Computed values

Cu (100) (Fm-3m)/ScN (100) (Fm-3m) interface
functional: r2SCAN+rVV10
remark: this method failed a lab check: work of separation
work per unit area to separate the interface into two free surfaces: 1.57 J m-2

P4/mmm TiAl(101) on F-43m ZnSe(110), fit 2
functional: r2SCAN+rVV10
remark: this method failed a lab check: work of separation
work per unit area to separate the interface into two free surfaces: 1.53 J m-2

P-3m1 Sb2Te(0001) on C2/m As2Te3(001)
functional: r2SCAN+rVV10
remark: this method failed a lab check: work of separation
work per unit area to separate the interface into two free surfaces: 0.385 J m-2

Zr2Se (010) (Pnnm)/LaAsTe (100) (Pnma) interface
functional: r2SCAN+rVV10
remark: this method failed a lab check: work of separation
work per unit area to separate the interface into two free surfaces: 1.18 J m-2

Re (0001) (P6_3/mmc)/As2SO6 (001) (P2_12_12) interface
functional: r2SCAN+rVV10
remark: this method failed a lab check: work of separation
work per unit area to separate the interface into two free surfaces: 1.11 J m-2

Cmcm VB(010) on I4/mmm NbPd3(001), fit 2
functional: r2SCAN+rVV10
work per unit area to separate the interface into two free surfaces: 4.91 J m-2
shortest interfacial contact distance: 2.33 angstrom
work function of VB minus that of NbPd3: -1.10 eV

K3OI (100) (Pm-3m)/ZnO (10-10) (P6_3mc) interface
functional: r2SCAN+rVV10
work per unit area to separate the interface into two free surfaces: 1.60 J m-2
shortest interfacial contact distance: 1.91 angstrom
interface dipole barrier: -2.50 eV

F-43m CdTe(110) on P63/mmc BN(0001)
functional: r2SCAN+rVV10
work per unit area to separate the interface into two free surfaces: 0.204 J m-2
shortest interfacial contact distance: 3.52 angstrom
interface dipole barrier: 0.186 eV

BaF2 (111) (Fm-3m)/RbLaS2 (0001) (R-3m) interface
functional: r2SCAN+rVV10
work per unit area to separate the interface into two free surfaces: 0.241 J m-2
shortest interfacial contact distance: 2.95 angstrom
interface dipole barrier: 0.981 eV

R-3m GeSb2Te4(0001) on P42/mnm GeO2(100)
functional: r2SCAN+rVV10
work per unit area to separate the interface into two free surfaces: 0.249 J m-2
shortest interfacial contact distance: 3.15 angstrom
interface dipole barrier: -0.872 eV

Cmcm ZrGe2(021) on Fm-3m Al(100)
functional: r2SCAN+rVV10
work per unit area to separate the interface into two free surfaces: 1.71 J m-2
shortest interfacial contact distance: 2.40 angstrom
work function of ZrGe2 minus that of Al: 0.364 eV

Ti2O (0001) (P-3m1)/InAs (111)A (F-43m) interface
functional: r2SCAN+rVV10
remark: this method failed a lab check: work of separation
work per unit area to separate the interface into two free surfaces: 2.93 J m-2

Ni (111) (Fm-3m)/KNdS2 (0001) (R-3m) interface
functional: r2SCAN+rVV10
remark: this method failed a lab check: work of separation
work per unit area to separate the interface into two free surfaces: 0.352 J m-2

Co(0001) on Mg-ended KMgF3(001) (cubic perovskite structure)
functional: r2SCAN+rVV10
remark: this method failed a lab check: a work of adhesion's change between two substrates
reversible work per unit area to separate the interface into two free surfaces: 0.530 J m-2
effective work of adhesion min(W_sep, 2γ_metal): 0.525 J m-2
wetting angle θ: 143 deg

In (101) (I4/mmm)/Tc (10-11) (P6_3/mmc) interface, coincidence cell 3
functional: r2SCAN+rVV10
work per unit area to separate the interface into two free surfaces: 2.88 J m-2
shortest interfacial contact distance: 2.78 angstrom
work function of In minus that of Tc: -0.897 eV

ScPO4 (110) (I4_1/amd)/ZrO2 (110) (P2_1/c) interface
functional: r2SCAN+rVV10
work per unit area to separate the interface into two free surfaces: 1.09 J m-2
shortest interfacial contact distance: 1.88 angstrom
interface dipole barrier: 1.52 eV